formula & symmetry & functional & ε$_{inf}$ & frequency of the lowest-lying optic mode at the zone centre [cm-1] & highest optical phonon frequency for q → 0 including the nonanalytic term [cm-1] & mean polar phonon frequency [cm-1] \\
\hline
LiBH$_4$ & No. 19 & r2SCAN meta-GGA & 2.46 & 106 & 2495 & 211 \\